Crystal	Space group	Method	Result
La$_{2}$ZnSe$_{4}$	Fd$\bar{3}$m	r2SCAN+rVV10	mean phonon frequency (La) 108 cm-1; mean phonon frequency (Zn) 117 cm-1; mean phonon frequency (Se) 122 cm-1
BaSrNiWO$_{6}$	F$\bar{4}$3m	r2SCAN+U	mean phonon frequency (Ba) 122 cm-1; mean phonon frequency (Sr) 103 cm-1; mean phonon frequency (Ni) 218 cm-1; mean phonon frequency (W) 199 cm-1; mean phonon frequency (O) 415 cm-1
CuCo$_{3}$(PO$_{4}$)$_{4}$	Pm	r2SCAN+U	mean phonon frequency 484 cm-1; Debye temperature of the mean phonon frequency 929 K; widest phonon gap 197 cm-1; zero point energy 90.1 meV/atom; isochoric specific heat at 298 K 0.632 J/(g K)
Sc$_{2}$SnTe$_{4}$	C2/m	r2SCAN+rVV10	mean phonon frequency 115 cm-1; Debye temperature of the mean phonon frequency 221 K; widest phonon gap 31 cm-1; zero point energy 21.4 meV/atom; isochoric specific heat at 298 K 0.235 J/(g K)
C15 NbCr$_{2}$	Fd$\bar{3}$m	r²SCAN	mean phonon frequency (Nb) 171 cm-1; mean phonon frequency (Cr) 235 cm-1
CsCl-type YbIn	-	r²SCAN	mean phonon frequency (Yb) 74 cm-1; mean phonon frequency (In) 88 cm-1
DyCuS$_{2}$	Pnma	r²SCAN	mean phonon frequency (Dy) 104 cm-1; mean phonon frequency (Cu) 102 cm-1; mean phonon frequency (S) 247 cm-1
C4H6NiO6	P21/c	r2SCAN+U+rVV10	mean phonon frequency (Ni) 231 cm-1; mean phonon frequency (H) 1697 cm-1; mean phonon frequency (C) 899 cm-1; mean phonon frequency (O) 522 cm-1